DFT results

Tl3SmY2Se6 in C2/m | HSE (remark: 4f levels left out) | computed smallest valence-to-conduction band separation at the same k-point: 2.25 eV | computed energy gap including spin-orbit interaction: 1.71 eV | computed E_g^dir (with SOC): 2.05 eV
Ti-Mo-Zn compound Ti₂MoZn in Fm3̄m | r²SCAN | mean Bader effective charge Q_B of Ti: 1.17 e | mean Bader effective charge Q_B of Mo: -1.42 e | mean Bader effective charge Q_B of Zn: -0.93 e
La-Co-Sn compound LaCo₂Sn₂ in P4/nmm | r²SCAN | heat of formation: -0.29 eV per atom
Pt2GaSn in P21/m | r²SCAN | atomic volume: 18.2 A^3/atom
rubidium tin vanadium bromide RbSnVBr₆ in P312 | r²SCAN+U+rVV10 | hole effective mass m_h* in the (001) plane: 10 m₀
lead gallium chloride Pb₃GaCl₇ in C2/m | r²SCAN+rVV10 | atomic volume: 28.6 A^3/atom
bismuth copper oxide Bi₃CuO₆ in P2₁ | r²SCAN+U | oxygen 2p occupation number per atom: 5.0 | band center ε_2p − E_VBM of occupied O states: -3.28 eV
Zr6NbAu in I4/mmm | r²SCAN | heat of formation: -0.09 eV per atom